Computed values

Si(111), with one H on each top Si atom, then modified (added HCl: 5.2 per nm²), recoil ejection of SiHCl2 from the surface, kick along the outward normal to the group SiHCl2 as a whole, which has 1 Si-Si bond to the surface and whose Si lies 2.82 Å below the highest atom, 1.15 nm² cell at 0 K, one trajectory after a recoil of 4.954 eV by r2SCAN molecular dynamics → change in potential energy ΔU at t = 18.39 fs 0.63 eV, change in potential energy ΔU at t = 35.99 fs 1.21 eV, change in potential energy ΔU at t = 57.99 fs 1.91 eV, change in potential energy ΔU at t = 86.59 fs 3.13 eV, change in potential energy ΔU at t = 126.19 fs 4.07 eV, change in potential energy ΔU at t = 220.79 fs 3.21 eV
low-cristobalite SiO2(101) carrying 4.9 non-geminal silanols per nm², with 2.5 HF per nm² added, one impact of a neutral 25 eV Ar atom, normal incidence, impact parameters 1.30 Å to O (1.1 Å deep) and 0.26 Å to Si (2.1 Å deep), slab at 0 K, depth measured from the topmost host atom, positive inward by r2SCAN molecular dynamics (remark: one trajectory, not a mean) → change in potential energy ΔU at t = 38.7 fs 9.46 eV, change in potential energy ΔU at t = 44.7 fs 13.12 eV, change in potential energy ΔU at t = 80.7 fs 13.43 eV, change in potential energy ΔU at t = 101.7 fs 9.81 eV, change in potential energy ΔU at t = 121.2 fs 8.98 eV, change in potential energy ΔU at t = 160.2 fs 9.31 eV
a-HfO2 with each replaced O exchanged for 2 F, 0.8 per nm², starting from the bare surface, recoil ejection of F from the surface, T = 0 K, cell area A = 1.19 nm², E_recoil = 9.467 eV, outward and ⊥ surface, F bound to 2 substrate Hf atoms, height −0.57 Å relative to the topmost atom, single trajectory by r2SCAN molecular dynamics (remark: the fragment may still share charge with the slab where its flight was stopped; a learned potential made the glass) → change in potential energy ΔU at t = 50.77 fs 6.22 eV, change in potential energy ΔU at t = 60.87 fs 6.52 eV
initially bare diamond(100), with symmetric dimers (2×1), then modified (added F: 4.0 per nm²), recoil ejection of F from the surface, outward normal impulse on an outermost fluorine atom bound to 1 surface carbon atom, recoil energy 5.59 eV, one trajectory in a 1.01 nm² simulation cell at 0 K by r2SCAN molecular dynamics → change in potential energy ΔU at t = 7.6 fs 1.72 eV, change in potential energy ΔU at t = 17.61 fs 3.55 eV, change in potential energy ΔU at t = 31.84 fs 4.45 eV, change in potential energy ΔU at t = 50.04 fs 4.65 eV
initially clean Al(111) with 14.5 O atoms added per nm², recoil ejection of Al from the surface, θ = 0° kick along the outward normal to Al, 10.19 eV, anchored by 9 Al-Al and 3 Al-O bonds, 0.72 Å below the highest atom, 0.83 nm² cell, 0 K, single trajectory by r2SCAN molecular dynamics → change in potential energy ΔU at t = 6.4 fs 0.70 eV, change in potential energy ΔU at t = 13.06 fs 0.76 eV, change in potential energy ΔU at t = 18.69 fs 1.18 eV, change in potential energy ΔU at t = 25.83 fs 2.91 eV, change in potential energy ΔU at t = 32.57 fs 4.05 eV, change in potential energy ΔU at t = 42.06 fs 4.15 eV
clean Cu(111), one impact of a neutral 50 eV Ar atom, polar angle of incidence 75°, impact parameters of 1.76 Å and 1.16 Å with respect to two first-layer Cu atoms, surface temperature 0 K, depth counted downward from the top host atom by r2SCAN molecular dynamics (remark: one trajectory, not a mean) → change in potential energy ΔU at t = 26 fs 0.08 eV, change in potential energy ΔU at t = 30.1 fs 0.16 eV, change in potential energy ΔU at t = 59.8 fs 2.07 eV, change in potential energy ΔU at t = 67.6 fs 3.90 eV, change in potential energy ΔU at t = 85.8 fs 1.61 eV, change in potential energy ΔU at t = 115.8 fs 1.02 eV
F-modified MgO(100) (O → 2 F, 5.7 per nm²), initially bare, recoil ejection of F from the surface, one trajectory with 10.26 eV imparted along the outward normal to the topmost atom, F, held to the surface by 3 F-Mg bonds, 1.41 nm² surface cell at 0 K by r2SCAN molecular dynamics (remark: the fragment may still share charge with the slab where its flight was stopped) → change in potential energy ΔU at t = 42.89 fs 5.82 eV, change in potential energy ΔU at t = 51.71 fs 6.39 eV
bare bixbyite Y2O3(111), recoil ejection of O from the surface, 12.43 eV recoil of the topmost O atom (3 O-Y bonds to the surface) at 25° to the outward normal, random open azimuth, 1.94 nm² supercell, 0 K, one trajectory by r2SCAN molecular dynamics → change in potential energy ΔU at t = 52.48 fs 8.25 eV, change in potential energy ΔU at t = 64.73 fs 8.51 eV